Within optB86b-vdW, GeS₂ in P4₂/nmc is found to have a net magnetization of 0.00 μB per atom.
A (101) slab of SbTeI in Pnma was studied in r2SCAN+D4, where its surface formation energy equals 0.16 J/m2.
Within hybrid DFT (HSE06), NiP₄F₁₂ in I4̄3m is found to have a calculated minimum direct band gap of 6.39 eV.
Within time-dependent r2SCAN, LiAl₅S₈ in F4̄3m is found to have a main peak position of the TDDFT energy-loss function of 19.8 eV.
HgAlSbTe in Pmm2 was studied in hybrid DFT (HSE06), where its calculated band gap equals 0.30 eV.
ZnSiN2 in I-42d (temperature: 300, grain: 20) was studied in Boltzmann equation in r2SCAN, where its BTE-calculated mean phonon thermal conductivity κ_ph at room temperature using the r²SCAN functional equals 54.21 W/m·K, its lowest principal lattice thermal conductivity at room temperature from the phonon Boltzmann equation with r2SCAN force constants equals 52.38 W/m·K, its anisotropy factor κ_lat(max)/κ_lat(min) at room temperature from the BTE with the r2SCAN meta-GGA equals 1.11, its r2SCAN BTE mode-averaged phonon linewidth normalized by frequency at room temperature equals 0.70 %, its ratio of coherence conductivity κ_c to total lattice thermal conductivity κ_L at room temperature (BTE with the r2SCAN functional) equals 0.34 % and its isotropically averaged lattice contribution to the thermal conductivity for a crystallite size of 20 nm at room temperature (DFT, r2SCAN) equals 5.8 W/m·K.
The (111) surface of Zr2N in P42/mnm was studied in DFT (r2SCAN), where its surface formation energy equals 2.04 J/m2.
Within DFT (r2SCAN), FeNiSi₄ in P4/mmm is found to have a shear modulus G of 73 GPa and a Young modulus of 194 GPa.
MgTeS₃ in P6₃ was studied in r2SCAN+rVV10, where its bulk elastic modulus equals 30 GPa.
Within r2SCAN+rVV10, Cs₂ZnSnTe₄ in Fddd is found to have a mean atomic volume of 40.7 A^3/atom.
Ca₄YAsS₄ in Immm (carriers: holes) was studied in hybrid DFT (HSE06), where its smallest eigenvalue of the HSE06 hole effective mass tensor equals 0.26 m0, its HSE06-calculated hole mass m_h along the highest-mass direction equals 5.36 m0, its assured valence-band density of states effective mass at the HSE06 level equals 0.80 m0, its hole Fermi surface complexity factor (HSE06) equals 1.8, its assured hole Fermi surface complexity factor (HSE06) equals 1.8 and its smallest HSE06 direct gap between the top two valence bands near the band edge equals 0.68 eV.
Within Meep, on r2SCAN with the gap of HSE06, KBa₁₁Ru₃OsH₂₄O₃F in Pm is found to have a polarization extinction ratio (PER) of the wire grid at 193 nm of 43.8 dB and a WGP transmittance at 193 nm of 27 %.
Within G0W0 with spin-orbit coupling, LuPO4 in Cmcm is found to have a calculated band gap of 8.79 eV. Experimentally, LuPO4 (I41/amd) has a band gap of 8.3 eV.
Hg₂AuAlTe₄ in I4̄2m was studied in hybrid DFT (HSE06), where its calculated minimum direct band gap equals 0.52 eV.
Lu2SbSe in R-3m was studied in r2SCAN+rVV10, where its ω_p,a equals 4.60 eV, its b-axis plasma energy ħω_p equals 4.60 eV, its c-axis plasma frequency equals 4.39 eV and its ħω_p (largest principal component) equals 4.60 eV.
CuO in P42/mmc (temperature: 300, mass of: O, mass: 63.5) was studied in Boltzmann equation in r2SCAN+U, with O's mass set to 63.5 (remark: without scattering by spins), where its κ_l,avg (300 K, BTE, r2SCAN+U, mass of one element modified) equals 34.61 W/m·K, its lattice thermal conductivity along the most conductive direction at room temperature from the Boltzmann transport equation (r2SCAN+U, atomic mass of one element changed) equals 41.48 W/m·K, its smallest principal value of the lattice thermal conductivity tensor at room temperature from the Boltzmann transport equation with r²SCAN+U and a modified mass for one element equals 20.87 W/m·K, its max/min anisotropy of κ_lat at room temperature from the r2SCAN+U phonon BTE with mass substitution on one element equals 1.99, its mean lattice thermal conductivity κ_l at room temperature with all elements monoisotopic and one assigned a different mass (Boltzmann transport, r2SCAN with a Hubbard U) equals 35.03 W/m·K and its κ_lat(300 K) along the a axis from the BTE with r2SCAN+U force constants and mass substitution on one element equals 41.48 W/m·K.